We ran optPBE-vdW on C2H6Cd (P21/c) (at 6 GPa) and found that its calculated smallest direct gap is 3.862 eV.